Simulation summary

compound	space group	theory	electron occupation of the 5d subshell per cerium atom	occupied Ce 5d band center relative to the valence band maximum [eV]	electron occupation of the 4f subshell per cerium atom	occupied Ce 4f band center relative to the valence band maximum [eV]	electron occupation of the 4s subshell per arsenic atom	occupied As 4s band center relative to the valence band maximum [eV]
Ce(AsO4)F	Pnma	r2SCAN	1.3	-3.10	0.8	-1.51	0.5	-7.71